DFT results

[r2SCAN meta-GGA] (01-12)-oriented CoAgS2 surface (R-3m), S termination above AgCo, from the bulk band edges: electron affinity (EA) = 5.0 eV
[HSE06 hybrid DFT] Si2BP (I-42d), (101) surface, ending in half a plane of Si over P, from the bulk band edges: electron affinity (EA) = 4.4 eV
[r2SCAN meta-GGA] (0001)-oriented 6H-Ru2CaBa3O9 surface, a half layer of Ca termination above 3 O, from the bulk band edges: electron affinity (EA) = 1.7 eV
[r2SCAN meta-GGA] (100)-oriented α-NbO2 surface, O termination above O and Nb, from the bulk band edges: electron affinity (EA) = 3.8 eV
[HSE06 hybrid DFT] C11H18CdO10 (P-1), (101) surface, ending in H (out of H3O) over H2O (out of H3O) and O, from the bulk band edges: electron affinity (EA) = 1.1 eV
[r2SCAN meta-GGA] (101)-oriented La4N2S3 surface (Pnnm), S (out of LaS) termination above La (out of LaS) and La, from the bulk band edges: electron affinity (EA) = 3.7 eV
[r²SCAN+rVV10] (107)-oriented Bi2Sr3BaO surface (I4mm), Bi termination above Sr (out of SrO) and Sr, from the bulk band edges: electron affinity (EA) = 3.0 eV
[r2SCAN meta-GGA] (210)-oriented cubic HfSrO3 surface, HfO2 termination above SrO, from the bulk band edges: electron affinity (EA) = 1.2 eV
[HSE06 hybrid DFT] InGa3As4 (P-43m), (110) surface, ending in Ga2As2 over InGaAs2, from the bulk band edges: electron affinity (EA) = 4.3 eV
[HSE06 hybrid DFT] (101)-oriented BaGe2P2 surface (P42mc), Ba2Ge termination above BaP4, from the bulk band edges: electron affinity (EA) = 2.5 eV
[r2SCAN meta-GGA] (110)-oriented BeMgS2 surface (I-42d), S termination above MgBe, from the bulk band edges: electron affinity (EA) = 2.9 eV
[r2SCAN meta-GGA] (001)-oriented Na2PdN4O12 surface (P21/c), a half layer of O termination above O, N, O, a half layer of O and Na, from the bulk band edges: electron affinity (EA) = 5.2 eV
[r2SCAN meta-GGA] (021)-oriented BiLuO4 surface (C2/c), a half layer of O termination above a half layer of O and O, from the bulk band edges: electron affinity (EA) = 5.6 eV
[r2SCAN meta-GGA] (001)-oriented Cs2RbFeC6N6 surface (P21/c), N (out of CsN) termination above Cs (out of CsN) and C, from the bulk band edges: electron affinity (EA) = 4.8 eV
[r2SCAN meta-GGA] cubic ZrO2 (Fm-3m), (211) surface, ending in half a plane of ZrO2 over ZrO2, from the bulk band edges: electron affinity (EA) = 2.8 eV; vs measured: ZrO2 (phase not stated): electron affinity = 2.5 eV
[HSE06 hybrid DFT] Na2ThF6 (P321), (01-11) surface, ending in half a plane of F over F and F, from the bulk band edges: electron affinity (EA) = 1.6 eV
[HSE06 hybrid DFT] (100)-oriented sulvanite-type VCu3Te4 surface (P-43m), a half layer of Cu termination above 2 Te, from the bulk band edges: electron affinity (EA) = 3.5 eV
[r²SCAN+rVV10] Rb2SnAs2 (Ibam), (010) surface, ending in Rb over As, from the bulk band edges: electron affinity (EA) = 1.7 eV
[r2SCAN meta-GGA] (011)-oriented Sn2CaBa3 surface (Ibam), Sn termination above Ba, from the bulk band edges: electron affinity (EA) = 2.7 eV
[HSE06 hybrid DFT] Lu2ZnO4 (C2/m), (311) surface, ending in 2 Lu over ZnO4, from the bulk band edges: electron affinity (EA) = 1.6 eV
[HSE06 hybrid DFT] (110)-oriented MgBF5 surface (C2/c), a half layer of F termination above B, a half layer of F and 2 F, from the bulk band edges: electron affinity (EA) = 2.2 eV
[HSE06 hybrid DFT] (10-12)-oriented SnCa2Se3 surface (P-3m1), SnCa2Se3 termination above SnCa2Se3, from the bulk band edges: electron affinity (EA) = 2.3 eV
[HSE06 hybrid DFT] (101)-oriented ZnGdAsO surface (P4/nmm), Gd termination above ZnO, from the bulk band edges: electron affinity (EA) = 1.5 eV
[HSE06 hybrid DFT] (10-11)-oriented Nb2ZnSr3O9 surface (P-3m1), a half layer of ZnO2 termination above SrO, from the bulk band edges: electron affinity (EA) = 2.3 eV